Relaxed structures from a DFT study of Gd on Zn's site in MgZnO2 (Pmc21)

They can include metastable forms and reference structures, such as a clean host or a free molecule. Learned potentials proposed many of the starting structures, and made any amorphous part.

A periodic cell (GdMg16O32Zn15, charge +1), relaxed in r2SCAN with forces of up to 0.10 eV/Å left:
64
Lattice="-6.5291 5.614 5.1527 -6.5291 5.614 -5.1527 -6.5291 -5.614 5.1527" pbc="T T T"
Mg -6.594 4.589 -2.582
O -8.213 3.732 -1.965
O -4.899 3.809 -2.003
O -9.823 6.525 -1.966
Mg -9.782 0.931 -0.114
Zn -11.428 3.77 -0.065
Mg -6.541 0.984 0.022
Mg -3.256 0.985 0.022
Zn -8.194 3.73 0.016
Zn -4.899 3.74 -0.014
Mg -13.038 6.582 -0.003
Mg -9.817 6.582 -0.004
Zn -11.428 9.361 0.026
O -11.427 1.839 0.497
O -8.209 1.844 0.598
O -4.899 1.865 0.593
O -6.544 4.635 0.624
O -13.038 4.704 0.61
O -9.819 4.704 0.611
O -11.427 7.485 0.616
O -13.064 10.33 0.599
Mg -9.732 -1.026 2.571
Mg -6.525 -0.947 2.578
Mg -3.271 -0.948 2.579
Zn -14.755 1.86 2.577
Zn -8.1 1.86 2.578
Zn -4.898 1.873 2.572
Mg -16.325 4.596 2.58
Mg -6.53 4.596 2.58
Mg -13.093 4.779 2.578
Mg -9.763 4.779 2.579
Zn -14.702 7.498 2.569
Zn -11.428 7.518 2.598
Gd -11.427 1.887 2.683
O -4.898 -1.894 3.107
O -16.341 6.499 3.072
O -8.112 -1.883 3.187
O -6.502 0.911 3.187
O -14.652 3.745 3.157
O -8.202 3.745 3.156
O -4.898 3.737 3.194
O -11.428 3.967 3.208
O -13.074 6.608 3.211
O -9.781 6.608 3.21
O -13.2 0.82 3.26
O -9.653 0.819 3.261
Mg -6.544 -4.683 5.04
Zn -14.688 3.749 5.149
Zn -8.168 3.748 5.148
Zn -8.133 -1.883 5.167
Mg -13.135 0.887 5.244
Mg -9.721 0.888 5.245
Zn -11.428 3.829 5.219
O -11.428 1.85 5.55
O -14.724 1.874 5.743
O -8.131 1.874 5.744
O -8.117 -3.77 5.75
O -9.782 -0.979 5.776
O -16.321 4.717 5.752
O -13.08 4.721 5.767
O -9.775 4.722 5.767
Zn -11.428 1.857 7.63
Zn -14.682 1.883 7.721
O -13.043 0.885 8.227

A periodic cell (GdMg40O80Zn39, charge +1), relaxed in r2SCAN:
160
Lattice="13.0582 0 0 6.5291 5.614 -10.3053 6.5291 11.228 5.1527" pbc="T T T"
Mg 6.471 4.572 -7.733
Mg 9.847 4.575 -7.734
Mg 13.068 4.649 -7.739
Mg 16.311 4.648 -7.738
Zn 11.505 7.488 -7.738
Zn 14.691 7.494 -7.736
Zn 17.874 7.486 -7.733
Mg 13.057 10.281 -7.74
Mg 16.322 10.282 -7.738
Mg 9.833 10.397 -7.725
Mg 19.544 10.399 -7.722
Gd 8.159 7.502 -7.594
O 11.402 9.369 -7.156
O 14.689 9.374 -7.151
O 17.975 9.369 -7.154
O 9.946 6.432 -7.05
O 13.086 6.52 -7.124
O 16.293 6.518 -7.12
O 21.218 9.591 -7.094
O 13.059 12.15 -7.14
O 16.319 12.152 -7.14
O 19.565 12.235 -7.116
O 22.875 12.233 -7.117
O 6.374 6.428 -7.049
Zn 4.877 3.719 -5.155
Zn 11.448 3.722 -5.157
Zn 14.693 3.749 -5.166
Mg 13.076 6.568 -5.155
Mg 16.303 6.567 -5.151
Zn 11.436 9.363 -5.152
Zn 14.687 9.364 -5.154
Mg 13.063 12.196 -5.165
Mg 16.314 12.197 -5.165
Zn 14.684 14.98 -5.169
Zn 17.947 14.984 -5.169
Zn 21.214 14.989 -5.157
Zn 24.478 14.982 -5.168
Zn 8.159 3.725 -5.146
Mg 6.448 6.505 -5.063
Mg 9.873 6.505 -5.063
Zn 17.938 9.366 -5.15
Zn 8.158 9.458 -5.076
Mg 19.576 12.226 -5.145
Mg 22.861 12.222 -5.146
O 8.16 7.468 -4.765
O 13.06 4.698 -4.556
O 16.323 4.698 -4.554
O 11.459 7.489 -4.552
O 14.689 7.486 -4.562
O 17.921 7.49 -4.553
O 13.059 10.323 -4.562
O 16.316 10.324 -4.562
O 11.441 13.107 -4.568
O 14.689 13.106 -4.566
O 17.936 13.109 -4.567
O 21.22 13.106 -4.565
O 19.576 15.935 -4.557
O 22.855 15.936 -4.555
O 6.519 4.643 -4.523
O 9.803 4.642 -4.524
O 9.818 10.338 -4.549
O 19.558 10.341 -4.55
O 13.059 15.939 -4.544
O 16.312 15.941 -4.545
Zn 8.16 7.467 -2.661
Zn 4.906 1.867 -2.599
Zn 8.166 1.86 -2.579
Zn 11.427 1.867 -2.601
Zn 14.694 1.869 -2.613
Mg 6.524 4.62 -2.558
Mg 9.801 4.62 -2.558
Mg 13.06 4.655 -2.591
Mg 16.321 4.656 -2.588
Zn 11.454 7.49 -2.563
Zn 14.687 7.488 -2.576
Zn 17.928 7.491 -2.565
Mg 9.807 10.269 -2.576
Mg 13.067 10.276 -2.589
Mg 16.314 10.276 -2.588
Mg 19.574 10.272 -2.577
Zn 11.418 13.061 -2.582
Zn 14.693 13.101 -2.577
Zn 17.965 13.065 -2.58
Zn 21.224 13.096 -2.573
O 8.161 9.336 -2.065
O 4.88 3.741 -1.982
O 8.163 3.739 -1.978
O 11.445 3.741 -1.98
O 14.691 3.746 -2.006
O 6.537 6.526 -2.042
O 9.786 6.526 -2.043
O 13.066 6.518 -1.97
O 16.314 6.521 -1.971
O 11.438 9.368 -1.999
O 14.69 9.366 -1.991
O 17.944 9.37 -2
O 9.786 12.129 -1.98
O 13.066 12.145 -1.98
O 16.318 12.145 -1.979
O 19.598 12.133 -1.982
O 11.382 14.934 -1.984
O 17.995 14.937 -1.985
O 14.689 15.005 -1.99
O 21.218 14.975 -1.995
Mg 3.287 0.936 -0.08
Mg 13.035 0.933 -0.079
Zn 8.165 9.335 -0.057
Mg 6.53 0.963 -0.007
Mg 9.794 0.963 -0.006
Zn 4.89 3.748 0.001
Zn 8.165 3.749 0.006
Zn 11.437 3.746 0.004
Zn 14.689 3.781 -0.044
Mg 6.533 6.568 -0.048
Mg 9.792 6.568 -0.048
Mg 13.063 6.579 -0.004
Mg 16.32 6.58 -0.005
Zn 11.436 9.362 -0.01
Zn 14.695 9.361 0
Zn 17.953 9.364 -0.012
Mg 9.792 12.174 -0.012
Mg 13.063 12.174 -0.009
Mg 16.324 12.175 -0.008
Mg 19.595 12.177 -0.014
O 1.631 1.847 0.526
O 4.879 1.858 0.589
O 8.162 1.867 0.585
O 11.445 1.857 0.593
O 3.255 4.701 0.614
O 6.522 4.703 0.588
O 9.805 4.704 0.59
O 13.068 4.701 0.618
O 8.162 7.463 0.551
O 11.417 7.47 0.561
O 14.692 7.478 0.593
O 17.967 7.472 0.559
O 9.782 10.292 0.559
O 13.059 10.306 0.601
O 16.328 10.307 0.601
O 19.605 10.295 0.559
O 11.426 13.068 0.574
O 14.693 13.073 0.585
O 17.961 13.07 0.573
O 21.223 13.092 0.56
Zn 8.158 7.481 2.546
Mg 6.542 10.266 2.528
Mg 9.781 10.266 2.528
Zn 4.927 7.522 2.551
Zn 11.396 7.522 2.552
Zn 14.692 7.525 2.583
Mg 13.053 10.285 2.572
Mg 16.328 10.286 2.572
O 8.161 9.363 3.147
O 9.793 12.136 3.126
O 19.594 12.136 3.127
O 11.41 9.394 3.15
O 14.691 9.401 3.164
O 17.97 9.394 3.15
O 13.056 12.154 3.179
O 16.333 12.155 3.179

A periodic cell (GdMg16O32Zn15, charge +1), relaxed in HSE06:
64
Lattice="-6.5291 5.614 5.1527 -6.5291 5.614 -5.1527 -6.5291 -5.614 5.1527" pbc="T T T"
Mg -6.593 4.588 -2.583
O -8.21 3.729 -1.966
O -4.899 3.804 -2.001
O -9.828 6.529 -1.965
Mg -9.779 0.929 -0.106
Zn -11.427 3.774 -0.072
Mg -6.54 0.98 0.017
Mg -3.257 0.98 0.017
Zn -8.19 3.729 0.014
Zn -4.899 3.74 -0.013
Mg -13.038 6.58 0
Mg -9.817 6.58 0
Zn -11.427 9.358 0.023
O -11.427 1.846 0.49
O -8.203 1.847 0.599
O -4.899 1.866 0.591
O -6.543 4.637 0.623
O -13.039 4.699 0.605
O -9.816 4.699 0.606
O -11.428 7.486 0.617
O -13.064 10.323 0.596
Mg -9.733 -1.025 2.57
Mg -6.529 -0.945 2.579
Mg -3.268 -0.945 2.579
Zn -14.764 1.86 2.576
Zn -8.091 1.86 2.576
Zn -4.898 1.876 2.57
Mg -16.326 4.607 2.58
Mg -6.529 4.607 2.58
Mg -13.093 4.773 2.575
Mg -9.762 4.774 2.575
Zn -14.699 7.498 2.569
Zn -11.427 7.514 2.597
Gd -11.428 1.881 2.686
O -4.899 -1.889 3.104
O -16.338 6.509 3.08
O -8.116 -1.885 3.187
O -6.498 0.915 3.188
O -14.657 3.743 3.158
O -8.198 3.743 3.158
O -4.899 3.738 3.192
O -11.427 3.961 3.213
O -13.074 6.604 3.204
O -9.781 6.604 3.204
O -13.21 0.82 3.258
O -9.645 0.82 3.259
Mg -6.547 -4.685 5.048
Zn -14.687 3.745 5.147
Zn -8.169 3.746 5.147
Zn -8.137 -1.885 5.166
Mg -13.135 0.89 5.244
Mg -9.72 0.89 5.244
Zn -11.428 3.836 5.224
O -11.427 1.856 5.558
O -14.723 1.875 5.748
O -8.132 1.875 5.748
O -16.32 4.709 5.749
O -8.123 -3.767 5.752
O -9.783 -0.978 5.775
O -13.081 4.718 5.767
O -9.774 4.718 5.767
Zn -11.428 1.86 7.642
Zn -14.685 1.884 7.722
O -13.046 0.896 8.233

A periodic cell (GdMg16O32Zn15, net moment 1 μB), relaxed in HSE06 with forces of up to 0.26 eV/Å left:
64
Lattice="-6.5291 5.614 5.1527 -6.5291 5.614 -5.1527 -6.5291 -5.614 5.1527" pbc="T T T"
Mg -6.591 4.584 -2.586
O -8.21 3.73 -1.967
O -4.898 3.801 -2.003
O -9.829 6.523 -1.965
Mg -9.78 0.928 -0.102
Zn -11.427 3.777 -0.067
Mg -6.54 0.983 0.017
Mg -3.257 0.983 0.017
Zn -8.191 3.731 0.014
Zn -4.898 3.743 -0.014
Mg -13.038 6.582 -0.002
Mg -9.817 6.582 -0.002
Zn -11.427 9.36 0.023
O -11.428 1.845 0.493
O -8.203 1.847 0.595
O -4.898 1.867 0.589
O -6.544 4.639 0.623
O -13.041 4.706 0.607
O -9.814 4.707 0.608
O -11.428 7.486 0.614
O -13.065 10.324 0.597
Mg -9.735 -1.03 2.567
Mg -6.528 -0.948 2.58
Mg -3.269 -0.948 2.581
Zn -14.767 1.86 2.573
Zn -8.089 1.859 2.573
Zn -4.899 1.874 2.568
Mg -6.529 4.606 2.58
Mg -13.097 4.776 2.574
Mg -9.758 4.775 2.575
Zn -14.702 7.496 2.57
Zn -11.428 7.513 2.595
Gd -11.423 1.872 2.706
O -4.899 -1.891 3.106
O -16.34 6.505 3.083
O -8.117 -1.885 3.185
O -6.497 0.91 3.188
O -14.657 3.743 3.156
O -8.197 3.743 3.156
O -4.899 3.736 3.19
O -11.428 3.976 3.214
O -13.074 6.603 3.206
O -9.781 6.603 3.205
O -13.222 0.808 3.26
O -9.633 0.808 3.26
Mg -6.547 -4.686 5.05
Zn -14.685 3.748 5.147
Zn -8.171 3.748 5.147
Zn -8.135 -1.883 5.166
Mg -13.135 0.89 5.243
Mg -9.72 0.89 5.243
Zn -11.427 3.84 5.228
O -11.428 1.857 5.544
O -8.123 -3.767 5.748
O -14.723 1.874 5.746
O -8.132 1.875 5.747
O -16.319 4.71 5.75
O -9.782 -0.974 5.777
O -13.081 4.725 5.77
O -9.774 4.726 5.771
Zn -11.428 1.859 7.633
Mg -9.798 -1.008 7.733
Zn -14.683 1.881 7.722
O -13.044 0.891 8.236

A periodic cell (GdMg16O32Zn15, charge +1), relaxed in DD-RSH-CAM with forces of up to 0.19 eV/Å left:
64
Lattice="-6.5291 5.614 5.1527 -6.5291 5.614 -5.1527 -6.5291 -5.614 5.1527" pbc="T T T"
Mg -6.594 4.593 -2.581
Mg -9.794 4.675 -2.574
O -8.207 3.733 -1.972
O -4.899 3.804 -2.004
O -9.83 6.527 -1.959
Mg -9.774 0.924 -0.098
Zn -11.427 3.78 -0.078
Mg -6.538 0.971 0.011
Mg -3.259 0.971 0.011
Zn -8.186 3.731 0.012
Zn -4.899 3.741 -0.009
Mg -13.039 6.573 0.002
Mg -9.816 6.573 0.002
Zn -11.427 9.358 0.017
O -11.427 1.845 0.48
O -8.196 1.845 0.594
O -4.899 1.861 0.585
O -6.542 4.646 0.625
O -13.04 4.697 0.609
O -9.815 4.698 0.609
O -11.428 7.482 0.611
O -13.063 10.322 0.602
Mg -9.732 -1.021 2.571
Mg -6.532 -0.94 2.579
Zn -14.771 1.858 2.577
Zn -8.084 1.858 2.576
Zn -4.899 1.873 2.57
Mg -6.528 4.622 2.578
Mg -13.093 4.77 2.575
Mg -9.762 4.77 2.575
Zn -14.696 7.496 2.57
Zn -11.427 7.509 2.594
Gd -11.428 1.882 2.681
O -4.898 -1.879 3.096
O -16.335 6.514 3.094
O -8.119 -1.881 3.181
O -6.496 0.913 3.194
O -14.664 3.747 3.155
O -8.192 3.747 3.154
O -4.899 3.745 3.18
O -11.427 3.958 3.216
O -13.073 6.594 3.203
O -9.782 6.594 3.203
O -13.213 0.82 3.257
O -9.642 0.82 3.257
Mg -6.552 -4.69 5.055
Zn -14.688 3.746 5.149
Zn -8.167 3.746 5.149
Zn -8.14 -1.883 5.165
Mg -13.138 0.89 5.237
Mg -9.718 0.89 5.237
Zn -11.428 3.839 5.229
O -11.428 1.852 5.562
O -8.13 -3.769 5.747
O -14.722 1.869 5.746
O -8.133 1.869 5.746
O -9.784 -0.968 5.778
O -16.322 4.709 5.755
O -13.082 4.718 5.773
O -9.774 4.718 5.772
Mg -9.798 -0.992 7.731
Zn -14.688 1.882 7.723
Zn -11.427 1.86 7.655
O -13.049 0.9 8.247

A periodic cell (GdMg16O32Zn15, net moment 1 μB), relaxed in DD-RSH-CAM with forces of up to 0.21 eV/Å left:
64
Lattice="-6.5291 5.614 5.1527 -6.5291 5.614 -5.1527 -6.5291 -5.614 5.1527" pbc="T T T"
Mg -6.592 4.591 -2.582
Mg -9.795 4.674 -2.572
O -8.207 3.733 -1.974
O -4.899 3.802 -2.005
O -9.83 6.525 -1.958
Mg -9.775 0.923 -0.094
Zn -11.427 3.779 -0.074
Mg -6.538 0.971 0.009
Mg -3.259 0.971 0.01
Zn -8.188 3.732 0.013
Zn -4.899 3.744 -0.008
Mg -13.038 6.574 0.001
Mg -9.817 6.574 0.001
Zn -11.427 9.361 0.016
O -11.427 1.844 0.491
O -8.195 1.844 0.591
O -4.899 1.861 0.582
O -6.543 4.648 0.627
O -13.041 4.703 0.61
O -9.813 4.703 0.61
O -11.427 7.483 0.607
O -13.062 10.324 0.606
Mg -9.734 -1.023 2.571
Mg -6.531 -0.941 2.58
Zn -14.771 1.858 2.574
Zn -8.084 1.858 2.574
Zn -4.899 1.871 2.568
Mg -6.528 4.623 2.579
Mg -13.094 4.77 2.573
Mg -9.761 4.771 2.573
Zn -14.699 7.494 2.571
Zn -11.428 7.508 2.592
Gd -11.429 1.884 2.693
O -4.898 -1.88 3.097
O -16.336 6.511 3.098
O -8.12 -1.881 3.179
O -6.497 0.911 3.195
O -14.664 3.747 3.153
O -8.192 3.747 3.153
O -4.899 3.742 3.179
O -11.427 3.962 3.213
O -13.072 6.593 3.203
O -9.783 6.593 3.203
O -13.213 0.816 3.257
O -9.643 0.816 3.257
Mg -6.55 -4.691 5.059
Zn -14.687 3.748 5.148
Zn -8.168 3.749 5.148
Zn -8.138 -1.882 5.166
Mg -13.139 0.888 5.236
Mg -9.716 0.888 5.236
Zn -11.428 3.842 5.23
O -11.427 1.85 5.546
O -8.131 -3.77 5.743
O -14.723 1.87 5.744
O -8.132 1.869 5.744
O -9.782 -0.967 5.78
O -16.321 4.71 5.758
O -13.081 4.723 5.776
O -9.774 4.723 5.775
Zn -11.428 1.857 7.65
Mg -9.798 -0.991 7.732
Zn -14.685 1.88 7.724
O -13.048 0.897 8.252
